Simulation summary

Q: What does PBEsol give for PtSn4-type IrSn₄ (+1.5% biaxial strain parallel to (001))?
A: The density of electronic states g(E) within roughly 0.2 eV on either side of the Fermi level is 0.399 states/eV per atom and the average of the two in-plane principal stresses (tension taken as positive) is 1.378 GPa.

Task: estimate the PBEsol result for FeSbS₄ (space group P-6m2, #187).
Answer: density of electronic states g(E) within roughly 0.2 eV on either side of the Fermi level 0.524 states/eV per atom, spin polarization around the Fermi energy -35.66 % and largest on-site spin moment 1.692 Bohr magnetons

Task: estimate the r2SCAN result for NiRu (space group P4/mmm, #123) (same cell size and shape as NiFe).
Answer: density of electronic states g(E) within roughly 0.2 eV on either side of the Fermi level 1.055 states/eV per atom, average v_F 4.689 10⁵ m/s and largest on-site spin moment 0.000 Bohr magnetons

Q: What does r2SCAN give for LaFeS3 (space group Pm-3m)?
A: The density of electronic states g(E) within roughly 0.2 eV on either side of the Fermi level is 0.553 states/eV per atom, the spin polarization around the Fermi energy is -61.17 % and the largest on-site spin moment is 2.910 Bohr magnetons.

Task: estimate the PBE result for ZrSi₃C₂Ge₂ (space group R3m, #160) (at 4 GPa).
Answer: density of electronic states g(E) within roughly 0.2 eV on either side of the Fermi level 0.357 states/eV per atom

Task: estimate the PBEsol result for MoRh (space group R-3m) (+1% biaxial strain in the (0001) plane).
Answer: density of electronic states g(E) within roughly 0.2 eV on either side of the Fermi level 0.899 states/eV per atom, average v_F 6.002 10⁵ m/s, strain energy 5.073 meV per atom and average of the two in-plane principal stresses (tension taken as positive) 5.804 GPa

Q: What does revTPSS give for HgSiSb2 (space group R3m)?
A: The density of electronic states g(E) within roughly 0.2 eV on either side of the Fermi level is 0.350 states/eV per atom and the average v_F is 4.409 10⁵ m/s.

Q: What does PW91 give for GaAlNAs (space group P3m1, #156)?
A: The density of electronic states g(E) within roughly 0.2 eV on either side of the Fermi level is 0.101 states/eV per atom.

Q: What does LDA give for HgCdSb (space group F-43m) (on the lattice of AgCdSb)?
A: The density of electronic states g(E) within roughly 0.2 eV on either side of the Fermi level is 0.416 states/eV per atom and the average v_F is 10.45 10⁵ m/s.

Q: What does AM05 give for Hf₂Rh (space group I4/mcm, #140) (+2% biaxial strain parallel to (100))?
A: The density of electronic states g(E) within roughly 0.2 eV on either side of the Fermi level is 1.052 states/eV per atom.

Q: What does r2SCAN give for InAg₃Se₂ (space group Pmmm, #47) (remark: doubtful: the k-mesh, or the interpolation on it, may be too coarse)?
A: The density of electronic states g(E) within roughly 0.2 eV on either side of the Fermi level is 0.370 states/eV per atom.

Task: estimate the RPBE result for MgLaHg₂ (space group Fm-3m, #225).
Answer: density of electronic states g(E) within roughly 0.2 eV on either side of the Fermi level 0.490 states/eV per atom and average v_F 7.192 10⁵ m/s

Q: What does optB88-vdW give for PtAgCuAl (space group Pmmm) (-0.8% uniaxial strain along [010])?
A: The density of electronic states g(E) within roughly 0.2 eV on either side of the Fermi level is 0.372 states/eV per atom, the average v_F is 7.303 10⁵ m/s, the strain energy is 0.189 meV per atom and the σ (uniaxial, tension positive) is -0.469 GPa.

Q: What does PBEsol give for Ag₃Cu₃In₂ (space group Pmm2, #25) (under uniaxial strain of +2% in the [100] direction)?
A: The density of electronic states g(E) within roughly 0.2 eV on either side of the Fermi level is 0.288 states/eV per atom, the strain energy is 0.658 meV per atom and the σ (uniaxial, tension positive) is 1.148 GPa.

Task: estimate the PBEsol result for LiPt₂Sn (space group Fm-3m, #225).
Answer: density of electronic states g(E) within roughly 0.2 eV on either side of the Fermi level 0.439 states/eV per atom and average v_F 7.865 10⁵ m/s

Q: What does PBE give for NbNi₃ (space group Pmmn, #59) (-0.75% biaxial strain parallel to (001))?
A: The density of electronic states g(E) within roughly 0.2 eV on either side of the Fermi level is 0.632 states/eV per atom.